Computed values

We ran PBEsol on MgZn$_4$O$_5$ (I$\bar{4}$m2, no. 119) and found that its mean electron effective mass is 0.18 electron masses.

We ran revPBE+D3(BJ) on a sheet of In$_2$GaAlSe$_6$ (+1.5% biaxial strain in its plane) and found that its mean electron effective mass is 0.33 electron masses.